crystal	system	theory	remark	result
low quartz (silica)	sulfur-on-oxygen substitution neighboring a boron-on-silicon substitution, charge -1, atom: S with 1 B at 2.02 Å and 1 Si at 2.04 Å, part of the defect	r2SCAN ΔSCF	such values missed their lab check, which had only other elements	S 2p binding energy minus that of sulfur substituting for oxygen in charge state 0 -2.09 eV; initial-state component of the S 2p XPS chemical shift, referenced to sulfur substituting for oxygen in the 0 charge state -1.95 eV; core-hole screening contribution to the S 2p binding-energy shift with respect to substitutional S_O with charge 0 -0.14 eV
amorphous Si3N4 with 4.3 NH2 and 4.3 NH per nm²	etch step (*N)3Si(NH2) + H2O(g) → (*N)2Si(NH2)(OH) + *NH (H2O breaking the Si-N back bond), at the Si that starts bonded to N at 1.73, N at 1.73, N at 1.79 and N at 1.79 Å, whose 1.79 Å bond breaks, 1.16 nm² cell	HSE06-D3(BJ)//r2SCAN+rVV10	r2SCAN+rVV10 missed its lab check on barriers; its edge-sharing tetrahedra may be unusually reactive; one patch of a glass that a learned potential made; one site of one small amorphous model; the surface is metastable, as it has a lower form	activation energy Ea with respect to the adsorbed reactant state 1.00 eV; barrier height relative to the separated reactants 0.30 eV; reverse activation barrier 1.75 eV